Relaxed structures from a DFT study of interstitial Ta in Ge4SeS3 (P-1)

They can include metastable forms and reference structures, such as a clean host or a free molecule. Learned potentials proposed many of the starting structures, and made any amorphous part.

A periodic cell (Ge72S54Se18Ta, charge +1), relaxed in r2SCAN+rVV10:
145
Lattice="6.8548 8.5378 -10.6638 6.9353 8.5062 10.6651 10.3842 -8.4173 -10.6642" pbc="T T T"
Ge 17.393 1.174 -19.978
Ge 14.537 1.172 -17.363
Ge 16.422 1.815 -14.688
Ge 14.261 -0.924 -14.632
Ge 13.073 4.741 -14.619
Ge 18.68 4.887 -14.641
Se 13.231 2.215 -14.403
Se 18.945 2.345 -14.4
S 21.111 5.132 -14.426
S 16.641 -0.562 -14.33
S 15.46 5.089 -14.339
S 13.783 -0.585 -12.264
S 16.114 2.258 -12.288
S 18.357 5.092 -12.269
S 11.478 -3.402 -12.234
S 10.38 2.227 -12.2
S 12.656 5.046 -12.227
Ge 11.386 -0.966 -11.965
Ge 15.963 4.672 -11.975
Ge 13.741 1.82 -11.912
Ge 10.257 4.657 -11.947
Ge 12.573 7.443 -11.936
Ge 18.323 7.512 -11.904
Ge 12.592 -4.308 -9.531
Ge 9.302 -1.676 -9.423
Ge 11.64 1.217 -9.374
Ge 8.14 3.988 -9.401
Ge 19.685 4.029 -9.389
Ge 13.893 4.061 -9.403
Ge 15.109 -1.661 -9.325
Ge 17.428 1.174 -9.323
Ge 10.454 6.798 -9.309
Ge 22.023 6.831 -9.332
Ge 16.212 6.856 -9.331
S 10.297 -4.913 -9.145
S 12.663 -1.934 -9.148
S 9.254 0.749 -9.087
S 17.311 3.599 -9.077
S 11.511 3.654 -9.064
S 8.078 6.411 -9.054
S 19.623 6.441 -9.073
S 21.929 9.241 -9.055
S 10.323 9.342 -9.144
S 16.084 9.273 -9.056
S 15.053 0.766 -9.039
S 13.819 6.476 -9.044
Se 13.043 9.435 -7.132
S 7.474 -4.964 -7.019
S 6.403 0.687 -6.988
S 12.138 0.823 -7.02
S 5.211 6.336 -6.986
S 16.749 6.417 -6.989
S 10.926 6.453 -6.955
S 12.745 -4.448 -6.944
Se 9.781 -2.063 -6.93
Se 8.619 3.59 -6.915
Se 14.391 3.661 -6.925
Se 18.955 9.288 -6.913
Ge 12.286 -1.593 -6.755
Se 7.518 9.235 -6.822
Ge 9.862 -4.609 -6.747
Ge 6.532 -1.721 -6.707
Ge 8.78 1.055 -6.709
Ge 14.52 1.125 -6.682
Ge 5.359 3.94 -6.709
Ge 11.117 4.017 -6.688
Ge 16.894 4.022 -6.71
Ge 7.585 6.744 -6.667
Ge 19.119 6.766 -6.704
Ge 13.267 6.891 -6.701
Ge 15.575 9.723 -6.704
Ge 10.045 9.711 -5.643
Ge 12.093 12.354 -5.577
Ge 8.483 -1.05 -3.978
Ge 14.247 -0.921 -4.035
Ge 5.078 1.84 -3.962
Ge 10.83 1.899 -3.958
Ge 16.607 1.919 -3.968
Ge 7.328 4.608 -3.955
Ge 9.715 7.469 -3.962
Ge 14.305 13.16 -4.013
Ge 13.063 4.649 -3.92
Ge 18.845 4.669 -3.947
Ge 15.43 7.555 -3.93
Ge 17.658 10.332 -3.923
Ge 12.042 10.167 -3.836
Se 5.224 -0.679 -3.739
Se 10.98 -0.637 -3.73
S 7.441 2.2 -3.669
S 13.197 2.245 -3.661
S 18.981 2.272 -3.654
Se 9.851 4.91 -3.699
Se 4.028 4.968 -3.722
Se 15.575 5.024 -3.726
S 17.803 7.929 -3.656
Se 14.504 10.617 -3.683
S 12.106 7.787 -3.579
S 16.761 13.536 -3.629
S 2.276 -0.663 -1.58
S 8.082 -0.643 -1.6
S 13.849 -0.63 -1.636
S 4.553 2.185 -1.578
S 10.362 2.153 -1.568
S 16.11 2.215 -1.599
S 6.893 5.034 -1.585
S 9.169 7.878 -1.59
S 11.495 10.687 -1.607
S 13.709 13.512 -1.647
S 12.684 4.985 -1.529
S 14.979 7.844 -1.534
Ge 2.141 1.75 -1.295
Ge 7.987 1.769 -1.333
Ge 13.737 1.794 -1.302
Ge 6.77 7.461 -1.3
Ge 11.365 13.126 -1.347
Ge 13.677 15.941 -1.251
Ge 4.519 4.624 -1.23
Ge 10.297 4.567 -1.206
Ge 16.029 4.634 -1.237
Ge 12.599 7.395 -1.199
Ge 9.118 10.241 -1.214
Ge 14.957 10.259 -1.152
Ge 5.782 1.201 0.793
Ge 11.607 1.153 1.267
Ge 8.237 3.957 1.346
Ge 13.917 3.951 1.296
Ge 10.464 6.796 1.259
Ge 12.822 9.606 1.33
S 5.743 3.563 1.481
S 11.513 3.565 1.601
S 8.079 6.359 1.6
S 13.856 6.382 1.585
S 10.426 9.211 1.596
S 12.7 12.033 1.587
Ta 4.024 2.685 2.954
S 8.662 3.57 3.706
Se 10.953 6.414 3.749
S 7.561 9.177 3.683
Se 9.784 12.057 3.749
Se 5.19 6.324 3.832
Ge 11.075 3.891 3.984
Ge 7.654 6.76 3.983
Ge 9.926 9.526 3.97
Ge 9.659 7.382 6.718
Se 6.368 7.795 6.923

A periodic cell (Ge32S24Se8Ta, charge +1), relaxed in r2SCAN+rVV10 with forces of up to 0.10 eV/Å left:
65
Lattice="2.3529 -11.3034 -0.0003 -11.5463 -0.0593 -0.0006 -3.515 2.8268 -10.6645" pbc="T T T"
Ge -6.941 -7.571 -9.777
Ge -4.231 -4.484 -9.567
Ge -12.588 -7.425 -9.478
Ge -7.944 -1.851 -9.369
Ge -2.246 -1.7 -9.441
Ge -11.527 1.087 -9.369
Ge -5.642 1.051 -9.413
Ge -10.236 -4.626 -9.317
S -9.274 -7.821 -9.162
S -3.408 -7.835 -9.179
S -12.678 -5.028 -9.098
S -10.365 -2.219 -9.085
S -4.593 -2.161 -9.118
S -13.893 0.648 -9.108
S -8.056 0.647 -9.142
S -7.28 -4.64 -8.807
Se -6.394 -7.717 -7.277
S -4.054 -5.007 -7.217
Se -0.581 -7.788 -6.98
Se -1.756 -2.112 -6.96
S -5.167 0.636 -7.041
S -10.962 0.671 -7.037
Ge -3.91 -7.396 -6.877
S -9.947 -4.972 -6.882
Ge -1.69 -4.646 -6.759
Se -7.582 -1.981 -6.841
Ge -8.613 1.112 -6.776
Ge -9.619 -7.378 -6.737
Ge -5.045 -1.757 -6.662
Ge -10.791 -1.744 -6.727
Ge -2.787 0.995 -6.731
Ge -7.713 -4.458 -6.11
Ge -1.869 -6.794 -4.212
Ge -4.117 -9.766 -4.101
Ge -9.995 -9.547 -4.007
Ge -7.734 -6.847 -3.98
Ge -11.115 -3.858 -4.036
Ge -8.784 -1.114 -3.986
S -1.752 -9.213 -3.851
Se -10.951 -6.393 -3.878
Ge -5.303 -4.035 -3.878
Ge -3.203 -1.108 -3.879
Se -5.178 -6.617 -3.789
S -7.626 -9.21 -3.675
S -8.705 -3.554 -3.729
Se -6.306 -0.908 -3.665
Se -12.218 -0.741 -3.732
S -2.956 -3.51 -3.6
S -2.062 -6.336 -1.687
S -4.571 -9.445 -1.636
S 0.984 -9.046 -1.606
S -8.25 -6.449 -1.568
S 0.016 -3.469 -1.635
S -9.279 -0.728 -1.609
Ge -1.314 -9.488 -1.545
S -5.685 -4.163 -1.508
S -3.487 -0.502 -1.458
Ge -7.028 -9.634 -1.295
Ge -5.375 -6.635 -1.273
Ge 0.86 -6.647 -1.326
Ge -8.099 -4.079 -1.277
Ge -2.341 -3.911 -1.262
Ge -11.626 -1.119 -1.261
Ge -5.655 -1.251 -0.582
Ta -3.154 -7.932 -0.247

A periodic cell (Ge72S54Se18Ta, charge +1), relaxed in r2SCAN+rVV10 with forces of up to 0.11 eV/Å left:
145
Lattice="6.8548 8.5378 -10.6638 6.9353 8.5062 10.6651 10.3842 -8.4173 -10.6642" pbc="T T T"
Ge 14.539 1.165 -17.384
Ge 14.282 -0.951 -14.606
Ge 16.488 1.778 -14.61
Ge 13.048 4.69 -14.649
Ge 18.841 4.659 -14.58
Se 13.133 2.168 -14.429
S 15.423 5.015 -14.362
S 21.223 5.044 -14.259
S 16.645 -0.615 -14.239
S 13.73 -0.61 -12.252
S 15.926 2.231 -12.254
S 12.562 4.993 -12.278
S 11.473 -3.441 -12.243
S 10.208 2.238 -12.23
S 18.322 4.972 -12.246
Ge 15.918 4.642 -11.991
Ge 10.173 4.651 -11.981
Ge 11.361 -1.027 -11.945
Ge 13.578 1.819 -11.943
Ge 12.53 7.405 -11.94
Ge 18.243 7.447 -11.948
Ge 18.512 9.545 -9.466
Ge 10.493 -7.347 -9.402
Ge 12.818 -4.542 -9.351
Ge 9.34 -1.682 -9.425
Ge 15.082 -1.677 -9.419
Ge 11.647 1.131 -9.353
Ge 8.203 4.012 -9.38
Ge 13.896 3.957 -9.395
Ge 16.222 6.764 -9.355
Ge 17.44 1.149 -9.261
Ge 19.712 4.045 -9.345
Ge 10.478 6.78 -9.336
Ge 21.981 6.845 -9.344
S 10.424 -4.929 -9.057
S 12.719 -2.124 -9.089
S 9.24 0.731 -9.054
S 17.328 3.547 -9.073
S 13.835 6.377 -9.053
S 10.365 9.196 -9.076
S 16.135 9.185 -9.095
S 21.913 9.26 -9.086
S 15.044 0.735 -9.045
S 11.53 3.535 -9.046
S 8.095 6.405 -9.032
S 19.605 6.493 -9.022
S 7.55 -4.969 -7.031
S 6.412 0.661 -7.044
S 12.165 0.686 -7.002
S 5.231 6.345 -6.98
S 10.995 6.36 -6.979
S 16.749 6.372 -6.989
Se 18.96 9.339 -6.953
Se 9.803 -2.093 -6.947
Se 8.633 3.569 -6.901
Se 14.396 3.576 -6.911
Se 7.439 9.227 -6.908
Se 13.24 9.232 -6.946
Ge 6.522 -1.757 -6.771
Se 20.11 3.81 -6.803
Ge 9.927 -4.613 -6.692
Ge 12.314 -1.715 -6.71
Ge 8.789 1.033 -6.672
Ge 14.524 1.051 -6.672
Ge 5.353 3.953 -6.659
Ge 11.131 3.951 -6.651
Ge 16.903 3.971 -6.707
Ge 7.591 6.707 -6.675
Ge 13.375 6.707 -6.693
Ge 19.106 6.806 -6.655
Ge 9.947 9.604 -6.712
Ge 15.753 9.634 -6.735
Ge 9.678 7.289 -4.139
Ge 11.916 10.221 -4.07
Ge 8.475 -1.123 -3.969
Ge 16.515 1.891 -3.973
Ge 18.801 4.738 -3.952
Ge 15.378 7.547 -3.978
Ge 14.216 13.232 -4.002
Ge 14.2 -1.085 -3.911
Ge 5.095 1.813 -3.946
Ge 10.782 1.754 -3.907
Ge 7.352 4.563 -3.942
Ge 17.561 10.333 -3.943
Se 11.005 -0.82 -3.795
Se 5.184 -0.719 -3.772
Ge 12.936 4.633 -3.832
S 12.046 7.801 -3.793
Se 14.406 10.694 -3.82
Se 16.716 -0.632 -3.727
S 7.443 2.148 -3.667
S 18.926 2.287 -3.719
Se 4.001 4.952 -3.698
Se 15.493 5.039 -3.696
S 16.592 13.58 -3.701
S 13.158 2.24 -3.609
Se 9.806 4.905 -3.601
S 17.719 7.932 -3.633
Se 8.616 10.561 -3.634
S 8.028 -0.754 -1.598
S 2.271 -0.66 -1.578
S 13.795 -0.638 -1.559
S 10.369 1.843 -1.603
S 4.554 2.106 -1.6
S 16.105 2.212 -1.606
S 6.844 4.937 -1.552
S 9.131 7.774 -1.59
S 14.798 7.955 -1.586
S 11.719 10.613 -1.639
S 13.765 13.536 -1.617
Ge 12.497 7.478 -1.495
S 12.681 5.163 -1.419
Ge 2.186 1.74 -1.325
Ge 8.037 1.673 -1.308
Ge 13.702 1.778 -1.291
Ge 14.733 10.374 -1.312
Ge 11.403 13.077 -1.257
Ge 13.678 15.954 -1.25
Ge 4.49 4.524 -1.222
Ge 16.042 4.625 -1.235
Ge 6.668 7.32 -1.204
Ge 8.44 10.049 -1.136
Ge 10.505 4.43 -0.443
Ta 10.741 9.023 -0.12
Ge 10.47 6.573 1.018
Ge 5.884 1.074 1.226
Ge 8.153 3.954 1.306
Ge 14.074 3.951 1.271
Ge 13.124 9.712 1.322
S 11.633 3.467 1.537
S 8.095 6.367 1.534
S 5.798 3.499 1.588
S 13.91 6.364 1.558
S 12.783 12.059 1.605
S 10.336 9.606 1.99
Se 10.957 6.437 3.498
S 8.721 3.52 3.637
S 2.953 3.463 3.677
Se 5.218 6.335 3.724
S 7.453 9.169 3.794
Ge 7.732 6.751 3.939
Ge 5.324 3.821 3.959
Ge 11.051 3.953 3.959
Ge 9.648 9.773 4.604
Ge 9.609 7.433 6.736

A periodic cell (Ge72S54Se18Ta, charge +1), relaxed in r2SCAN+rVV10:
145
Lattice="6.8548 8.5378 -10.6638 6.9353 8.5062 10.6651 10.3842 -8.4173 -10.6642" pbc="T T T"
Ge 14.528 1.175 -17.369
Ge 16.494 1.785 -14.651
Ge 14.271 -0.943 -14.615
Ge 13.041 4.699 -14.645
Ge 18.833 4.662 -14.573
Se 13.134 2.17 -14.439
S 15.417 5.019 -14.371
S 16.638 -0.605 -14.261
S 21.227 5.04 -14.268
S 11.475 -3.45 -12.259
S 13.727 -0.606 -12.253
S 15.917 2.249 -12.308
S 12.559 5 -12.271
S 10.216 2.234 -12.241
S 18.315 4.987 -12.241
Ge 11.358 -1.032 -11.951
Ge 13.583 1.819 -11.957
Ge 10.168 4.648 -11.983
Ge 15.906 4.645 -11.997
Ge 18.23 7.46 -11.954
Ge 12.528 7.408 -11.946
Ge 10.494 -7.348 -9.399
Ge 12.819 -4.536 -9.35
Ge 9.346 -1.682 -9.417
Ge 15.086 -1.675 -9.418
Ge 8.203 4.014 -9.382
Ge 13.893 3.956 -9.396
Ge 19.694 4.054 -9.357
Ge 16.227 6.768 -9.352
Ge 11.651 1.142 -9.338
Ge 17.454 1.159 -9.255
Ge 10.484 6.779 -9.334
Ge 21.986 6.852 -9.333
S 10.426 -4.935 -9.064
S 12.715 -2.117 -9.079
S 15.058 0.733 -9.063
S 17.307 3.56 -9.063
S 13.838 6.372 -9.069
S 10.356 9.195 -9.068
S 16.121 9.191 -9.089
S 21.909 9.267 -9.072
S 9.262 0.721 -9.036
S 11.525 3.544 -9.018
S 8.099 6.402 -9.046
S 19.61 6.49 -9.015
S 7.549 -4.963 -7.019
S 6.422 0.675 -7.019
S 12.166 0.695 -6.99
S 5.238 6.357 -6.969
S 10.994 6.364 -6.969
S 16.747 6.376 -6.979
Se 18.956 9.331 -6.963
Se 9.8 -2.099 -6.938
Se 8.632 3.567 -6.897
Se 14.393 3.576 -6.908
Se 7.439 9.223 -6.903
Se 13.23 9.227 -6.944
Ge 6.52 -1.748 -6.755
Se 20.112 3.812 -6.816
Ge 9.928 -4.622 -6.691
Ge 12.309 -1.707 -6.696
Ge 8.809 1.028 -6.658
Ge 14.537 1.049 -6.687
Ge 16.89 3.978 -6.689
Ge 7.605 6.699 -6.68
Ge 13.382 6.696 -6.704
Ge 19.11 6.799 -6.653
Ge 9.943 9.606 -6.699
Ge 15.739 9.637 -6.725
Ge 5.348 3.97 -6.644
Ge 11.119 3.96 -6.618
Ge 9.673 7.307 -4.126
Ge 11.919 10.212 -4.065
Ge 8.471 -1.128 -3.998
Ge 16.506 1.89 -3.971
Ge 7.364 4.559 -3.962
Ge 18.804 4.73 -3.972
Ge 15.37 7.543 -3.979
Ge 17.563 10.326 -3.953
Ge 14.206 13.239 -3.989
Ge 14.208 -1.09 -3.927
Ge 5.1 1.829 -3.935
Ge 10.783 1.752 -3.898
Ge 12.945 4.61 -3.856
Se 10.994 -0.813 -3.807
Se 5.182 -0.708 -3.779
S 12.046 7.795 -3.785
Se 14.402 10.694 -3.83
S 7.456 2.146 -3.668
S 18.924 2.278 -3.723
Se 3.992 4.955 -3.712
Se 15.488 5.03 -3.71
S 16.588 13.577 -3.705
S 13.163 2.223 -3.616
Se 9.806 4.92 -3.59
S 17.718 7.928 -3.642
Se 8.62 10.558 -3.642
S 8.028 -0.763 -1.624
S 2.277 -0.673 -1.596
S 13.792 -0.645 -1.571
S 10.382 1.813 -1.584
S 4.549 2.113 -1.587
S 16.102 2.209 -1.596
S 6.834 4.944 -1.575
S 9.126 7.771 -1.574
S 14.8 7.947 -1.579
S 11.728 10.608 -1.629
S 13.76 13.538 -1.597
Ge 12.506 7.456 -1.486
S 12.698 5.14 -1.422
Ge 2.181 1.727 -1.324
Ge 8.046 1.657 -1.308
Ge 13.703 1.765 -1.288
Ge 14.737 10.369 -1.314
Ge 11.396 13.084 -1.256
Ge 4.481 4.53 -1.229
Ge 16.038 4.622 -1.24
Ge 6.655 7.335 -1.22
Ge 13.679 15.955 -1.247
Ge 8.457 10.016 -1.137
Ge 10.504 4.438 -0.457
Ta 10.758 9.006 -0.112
Ge 10.472 6.561 1.03
Ge 11.65 1.006 1.191
Ge 5.88 1.07 1.224
Ge 8.155 3.957 1.306
Ge 14.078 3.956 1.276
Ge 13.097 9.736 1.36
S 11.635 3.461 1.527
S 8.088 6.372 1.544
S 5.802 3.492 1.575
S 13.908 6.372 1.571
S 12.775 12.089 1.624
S 10.364 9.621 1.991
Se 10.958 6.424 3.502
S 8.724 3.519 3.641
S 2.957 3.465 3.677
Se 5.219 6.334 3.73
S 7.468 9.172 3.804
Ge 11.061 3.937 3.946
Ge 5.329 3.816 3.952
Ge 7.729 6.753 3.951
Ge 9.668 9.776 4.602
Ge 9.616 7.43 6.715
Se 6.329 7.781 6.937

A periodic cell (Ge32S24Se8Ta, charge -1, atomic moments summing to 1.2 μB), relaxed in r2SCAN+rVV10:
65
Lattice="2.3529 -11.3034 -0.0003 -11.5463 -0.0593 -0.0006 -3.515 2.8268 -10.6645" pbc="T T T"
Ge -12.644 -7.252 -9.647
Ge -10.343 -4.576 -9.477
Ge -8.098 -1.803 -9.471
Ge -5.769 1.077 -9.514
Ge -6.819 -7.445 -9.416
Ge -11.475 1.069 -9.4
S -12.716 -4.883 -9.283
Ge -2.288 -1.588 -9.322
S -3.49 -7.777 -9.199
Ge -4.417 -4.6 -9.212
S -8.145 0.611 -9.175
S -9.189 -7.833 -9.074
S -6.833 -5.04 -9.079
S -10.477 -2.173 -9.105
S -13.914 0.805 -9.061
S -4.642 -2.194 -9.026
Se -0.674 -7.34 -7.051
S -9.766 -5.01 -7.076
S -5.545 0.713 -7.064
Se -7.601 -2.197 -6.963
S -10.862 0.66 -7.044
Se -6.267 -7.902 -6.92
Ge -3.846 -7.42 -6.87
S -3.971 -5.111 -6.827
Se -1.93 -1.626 -6.805
Ge -9.698 -7.378 -6.686
Ge -7.428 -4.705 -6.72
Ge -10.902 -1.705 -6.711
Ge -5.129 -1.643 -6.661
Ge -8.406 0.874 -6.723
Ge -2.294 0.94 -6.66
Ta -2.036 -8.991 -5.572
Ge -1.822 -4.511 -5.607
Ge -4.459 -9.565 -4.268
Ge -1.787 -6.681 -4.23
Ge -10.009 -9.548 -3.957
Ge -7.752 -6.816 -3.999
Ge -5.375 -3.885 -4.027
Ge -8.889 -1.144 -3.988
Ge -11.057 -4.034 -3.892
Ge -3.235 -0.927 -3.895
Se -5.215 -6.398 -3.804
Se -12.199 -0.769 -3.777
Se -6.396 -0.737 -3.784
S -7.57 -9.19 -3.693
Se -10.879 -6.496 -3.699
S -8.729 -3.555 -3.684
S -2.984 -3.527 -3.673
S -1.172 -9.75 -3.565
S -2.266 -6.449 -1.863
S -4.541 -9.208 -1.825
S -8.001 -6.359 -1.61
S -5.804 -3.545 -1.649
S -0.031 -3.539 -1.56
S -9.277 -0.711 -1.617
S 1.272 -9.231 -1.465
Ge -6.942 -9.58 -1.382
Ge -4.617 -6.837 -1.372
Ge -2.38 -4.088 -1.36
S -3.479 -0.82 -1.423
Ge -8.182 -3.955 -1.319
Ge -0.131 -1.08 -1.3
Ge -5.886 -1.134 -1.241
Ge -1.128 -9.65 -1.131
Ge -10.279 -6.914 -0.915

A periodic cell (Ge72S54Se18Ta, charge +5), relaxed in r2SCAN+rVV10 with forces of up to 0.13 eV/Å left:
145
Lattice="6.8548 8.5378 -10.6638 6.9353 8.5062 10.6651 10.3842 -8.4173 -10.6642" pbc="T T T"
Se 17.9 0.937 -17.804
Ge 14.607 1.189 -17.434
Ge 14.226 -0.84 -14.656
Ge 13.083 4.745 -14.671
Ge 16.391 1.89 -14.644
Ge 18.823 4.864 -14.646
Se 14.37 -3.415 -14.381
S 16.599 -0.512 -14.362
Se 13.227 2.217 -14.436
Se 18.921 2.314 -14.358
S 15.454 5.111 -14.369
S 21.203 5.152 -14.34
S 13.766 -0.536 -12.305
S 10.321 2.22 -12.261
S 16.091 2.292 -12.287
S 12.616 5.03 -12.287
S 18.347 5.07 -12.286
S 11.46 -3.306 -12.154
Ge 11.379 -0.773 -11.966
Ge 10.243 4.628 -11.968
Ge 15.957 4.708 -12.002
Ge 13.719 1.887 -11.937
Ge 12.581 7.43 -11.894
Ge 18.256 7.472 -11.914
Ge 12.943 -3.931 -10.362
Ge 10.019 -7.586 -10.347
Ge 9.259 -1.614 -9.413
Ge 15.245 -1.55 -9.41
Ge 11.604 1.187 -9.383
Ge 8.1 3.937 -9.403
Ge 13.897 4.005 -9.386
Ge 10.456 6.638 -9.391
Ge 21.971 6.676 -9.351
S 12.836 -1.928 -9.287
Ge 17.445 1.206 -9.29
Ge 19.659 3.985 -9.326
Ge 16.216 6.822 -9.336
S 10.302 -4.819 -9.162
S 10.438 9.117 -9.197
S 21.837 9.116 -9.239
S 9.218 0.791 -9.06
S 15.075 0.816 -9.055
S 11.51 3.585 -9.069
S 8.066 6.386 -9.128
S 13.825 6.424 -9.071
S 19.602 6.387 -9.056
S 16.092 9.249 -9.058
S 17.291 3.607 -9.042
S 7.499 -4.965 -7.04
Se 9.779 -2.028 -6.952
S 12.194 0.642 -7.038
S 6.363 0.706 -6.967
S 5.23 6.345 -7.012
S 10.948 6.401 -7.02
S 16.734 6.417 -6.975
Se 13.136 9.285 -6.987
Se 19.036 9.273 -6.987
Se 8.573 3.635 -6.906
Se 14.358 3.619 -6.892
Ge 12.311 -1.763 -6.792
Ge 7.612 6.774 -6.802
Ge 9.839 -4.539 -6.729
Ge 6.515 -1.701 -6.689
Ge 8.729 1.104 -6.672
Ge 14.538 1.086 -6.695
Ge 5.379 3.926 -6.721
Ge 11.093 4.01 -6.692
Ge 16.866 4.019 -6.694
Ge 13.322 6.759 -6.722
Ge 19.11 6.759 -6.701
Ge 15.641 9.674 -6.7
Ge 9.649 9.827 -5.828
Ge 5.096 1.81 -4.085
Ge 8.46 -1.019 -3.979
Ge 14.165 -0.985 -3.959
Ge 10.85 1.876 -3.998
Ge 7.251 4.634 -3.974
Ge 17.649 10.322 -3.984
Ge 14.243 13.244 -3.988
Ge 16.627 1.93 -3.897
Ge 13.082 4.643 -3.916
Ge 18.821 4.659 -3.908
Ge 9.671 7.533 -3.895
Ge 15.428 7.52 -3.944
Ge 11.882 10.292 -3.87
Se 5.224 -0.685 -3.729
Se 10.969 -0.643 -3.747
Se 16.72 -0.579 -3.713
S 7.419 2.242 -3.66
Se 9.751 5.03 -3.708
S 17.8 7.907 -3.666
Se 14.364 10.725 -3.709
S 16.605 13.569 -3.666
S 13.222 2.233 -3.642
Se 15.594 5 -3.576
S 12.025 7.898 -3.615
S 18.974 2.279 -3.407
S 2.307 -0.695 -1.594
S 8.075 -0.634 -1.596
S 13.779 -0.616 -1.602
S 4.603 2.158 -1.604
S 10.338 2.205 -1.621
S 9.125 7.854 -1.566
S 14.927 7.892 -1.585
S 16.008 2.223 -1.488
S 6.77 5.072 -1.531
S 12.637 5.054 -1.55
S 11.473 10.731 -1.535
S 13.712 13.607 -1.547
Ge 4.539 4.524 -1.394
Ge 13.783 15.914 -1.385
Ge 7.973 1.773 -1.296
Ge 13.52 1.771 -1.281
Ge 12.541 7.483 -1.255
Ge 6.7 7.571 -1.321
Ge 11.257 13.166 -1.301
Ge 2.35 1.622 -1.215
Ge 10.273 4.614 -1.203
Ge 14.886 10.298 -1.208
Ge 9.147 10.233 -1.105
Ge 15.972 4.702 -1.033
Ge 5.978 1.157 1.193
Ge 11.585 1.164 1.219
Ge 8.191 3.968 1.304
Ge 13.874 3.999 1.288
Ge 10.463 6.797 1.274
Ge 12.796 9.605 1.333
Ta 1.778 2.139 1.515
S 5.773 3.546 1.535
S 11.511 3.58 1.61
S 8.084 6.383 1.574
S 13.835 6.414 1.59
S 10.401 9.215 1.599
S 12.665 12.027 1.587
S 2.814 3.32 3.464
S 8.639 3.543 3.665
Se 5.158 6.348 3.722
S 7.555 9.16 3.718
Ge 5.224 3.788 3.847
Se 10.93 6.412 3.775
Se 9.779 12.041 3.821
Ge 7.69 6.736 3.93
Ge 11.024 3.878 3.984
Ge 9.928 9.513 3.966
Ge 9.691 7.407 6.567

A periodic cell (Ge32S24Se8Ta, charge +5), relaxed in r2SCAN+rVV10 with forces of up to 0.13 eV/Å left:
65
Lattice="2.3529 -11.3034 -0.0003 -11.5463 -0.0593 -0.0006 -3.515 2.8268 -10.6645" pbc="T T T"
Ge -6.192 0.831 -10.366
Ge -12.462 -6.908 -10.305
Ge -6.878 -7.351 -9.39
Ge -7.995 -1.905 -9.381
Ge -2.227 -1.841 -9.364
Ge -10.147 -4.612 -9.302
Ge -4.551 -4.569 -9.319
S -8.159 0.527 -9.261
Ge -11.327 1.064 -9.34
S -12.573 -4.924 -9.187
S -9.235 -7.85 -9.08
S -3.587 -7.713 -9.076
S -10.343 -2.237 -9.06
S -4.606 -2.136 -9.097
Ta -4.161 2.142 -9.114
S -6.928 -4.952 -9.019
S -13.741 0.572 -8.916
Se -0.65 -7.858 -7.078
S -5.025 0.819 -7.144
S -4.008 -4.881 -6.962
S -10.779 0.595 -6.998
Se -6.44 -7.777 -6.907
S -9.767 -5.048 -6.949
Se -1.661 -2.165 -6.879
Se -7.476 -2.092 -6.892
Ge -4.954 -1.673 -6.771
Ge -8.408 1.027 -6.76
Ge -9.653 -7.464 -6.741
Ge -1.609 -4.707 -6.693
Ge -10.673 -1.813 -6.707
Ge -7.376 -4.646 -6.632
Ge -4 -7.237 -6.507
Ge -2.779 1.063 -6.461
Ge -11.007 -3.927 -4.068
Ge -8.801 -1.158 -4.054
Ge -7.712 -6.721 -3.965
Ge -5.332 -3.808 -4.005
Ge -4.165 -9.467 -3.874
Ge -1.926 -6.727 -3.863
Ge -3.013 -1.106 -3.907
Ge -9.897 -9.538 -3.84
Se -5.183 -6.339 -3.777
Se -10.95 -6.453 -3.693
S -8.669 -3.537 -3.672
Se -6.327 -0.67 -3.693
S -7.546 -9.175 -3.582
S -2.9 -3.478 -3.611
Se -12.089 -0.75 -3.457
S -1.807 -9.102 -3.419
S -8.039 -6.327 -1.593
S -5.773 -3.524 -1.632
S 0.047 -3.52 -1.553
S -4.734 -9.113 -1.475
S -2.358 -6.22 -1.461
S -9.209 -0.713 -1.541
S -3.565 -0.669 -1.491
Ge -6.986 -9.653 -1.374
S 1.149 -9.035 -1.438
Ge -2.283 -3.912 -1.413
Ge -8.136 -3.921 -1.29
Ge -10.412 -6.6 -1.2
Ge -4.825 -6.62 -1.23
Ge -5.986 -1.149 -1.204
Ge -11.441 -1.269 -1.137
Ge -1.281 -9.502 -1.038
